## 1T-LiVS₂
r2SCAN+rVV10 results
net magnetic moment: 0.00 μB/atom

## Ca2Al2(B2O5)(BO3)2 (space group P-1)
DD-r2SCANH results
calculated band gap: 9.33 eV

## Hf1 Ni1 S2 (space group P3m1, No. 156)
DFT-r2SCAN results
volume: 16.7 Å³/atom

## PtAuZn2 (space group P4/mmm)
DFT-PBE results
density: 14.07 g/cm³
energy above competing phases: 14 meV/atom
cohesive energy: 3.08 eV/atom
states at Fermi level: 0.32 per eV per atom

## Hf1 Ni1 O6 W1 (space group P4₂nm, No. 102)
r2SCAN+U results
formation energy: -2.54 eV/atom

## Ba1 O6 Sb2 (space group P-31m, No. 162)
DFT-PBE results
density: 5.39 g/cm³
energy above competing phases: -179 meV/atom
cohesive energy: 4.75 eV/atom

## Al8 Ca1 Mn4 (space group I4/mmm, No. 139)
DFT-r2SCAN results
largest atomic moment: 3.09 μB
magnetisation: 0.00 T
size of the spin polarisation at Fermi level: 0.0 %
lead of parallel spins over the best other order: -18 meV per magnetic atom

## K2TiS3 (space group C2/m)
DFT-PBE results
formation energy: -1.27 eV/atom

## Ge1 Ni1 Pa1 (space group F-43m, No. 216)
DFT-r2SCAN results
density: 10.33 g/cm³
cohesive energy: 5.54 eV/atom
states at Fermi level: 0.845 per eV per atom

## LuRhIn5 (space group P4/mmm)
DFT-r2SCAN results
density: 9.05 g/cm³
energy above competing phases: -16 meV/atom
cohesive energy: 3.58 eV/atom
states at Fermi level: 0.31 per eV per atom

## graţianite (Bi₂MnS₄)
r2SCAN+rVV10 results
density: 6.11 g/cm³
energy above competing phases: -2 meV/atom
cohesive energy: 3.62 eV/atom

## Al1 Ca3 (space group Cmcm, No. 63)
DFT-PBE results
calculated band gap: 0.00 eV